Computed values

- InGaZnO₄ quenched into the amorphous state at 270 K ps⁻¹, O atom (neighbours Ga at 1.84 Å (which has 4 O), Ga at 1.91 Å (5 O), Zn at 2.02 Å (5 O)), non-defective cell, melt-quench realization 5: LAK ΔSCF on r2SCAN geometries (remark: not checked against measurements; a learned potential made the glass) core-level O 1s binding-energy shift (relative to its element's mean in the defect-free film) -0.42 eV